Calculated properties

Within HSE06, the N–H complex (N_O–Hᵢ) in alpha-quartz silicon dioxide (P3₂21, #154) (remark: N_O–H_i(-2) is lower with its parts further apart; shallow levels aren't counted) is found to have a lowest stable charge of -2 e.